First-principles data

* Li₂BeGeO₄ (I4̄): r²SCAN+rVV10 formation energy from the elements -2.39 eV per atom
* YNb2Ir3 (P4/mmm): r2SCAN meta-GGA formation energy from the elements -0.56 eV per atom
* zinc tantalate (P3̄1m): r2SCAN meta-GGA formation energy from the elements -2.70 eV per atom
* Ta₄C₂N (I4/mmm): r2SCAN meta-GGA formation energy from the elements -0.76 eV per atom
* GeAs₂O₄F₂ (P1̄): GGA-PBE formation energy from the elements -1.61 eV per atom
* NaLi4BaSb3 (P4/mmm): r²SCAN+rVV10 formation energy from the elements -0.82 eV per atom
* Na₂Al₃AsTe₄ (P1): HSEsol formation energy from the elements -0.67 eV per atom
* BaCoS₂ (I4̄2d): r2SCAN meta-GGA formation energy from the elements -1.39 eV per atom
* lead manganite (Pnnm): r2SCAN meta-GGA formation energy from the elements -1.66 eV per atom
* Hf₂N₂Se (P3̄m1): r2SCAN meta-GGA formation energy from the elements -1.88 eV per atom
* NaVH5 (P4/nmm): GGA-PBE formation energy from the elements -0.08 eV per atom
* NiSiSe (Pca2₁): r²SCAN+rVV10 formation energy from the elements -0.35 eV per atom
* KV₂H₅ (C2/m): r2SCAN meta-GGA formation energy from the elements -0.17 eV per atom
* Cr₂H₂F₃ (C2/c): r2SCAN meta-GGA formation energy from the elements -1.64 eV per atom
* LiGd₄RhSi₄ (P2₁/m): r2SCAN meta-GGA formation energy from the elements -0.83 eV per atom
* Be₄MnSe₅ (I4̄): r2SCAN meta-GGA formation energy from the elements -0.90 eV per atom
* Ti6OsAs2 (P-62m): r2SCAN meta-GGA formation energy from the elements -0.71 eV per atom
* K₃La₃Te₂S₄ (P3̄m1): r²SCAN+rVV10 formation energy from the elements -2.03 eV per atom
* Sr2AlOsO6 (Fm-3m): HSE06 hybrid DFT formation energy from the elements -2.43 eV per atom
* lithium superoxide (R3̄m): r²SCAN+rVV10 formation energy from the elements -1.04 eV per atom
* Sr2LaSbO6 (R-3): r²SCANh formation energy from the elements -2.85 eV per atom
* RbOs2O6 (Fd-3m): GGA-PBE formation energy from the elements -1.23 eV per atom
* Ba₂SmInSe₅ (Cmc2₁): r²SCAN+rVV10 formation energy from the elements -1.94 eV per atom
* YbMgAg (Pnma): GGA-PBE formation energy from the elements -0.29 eV per atom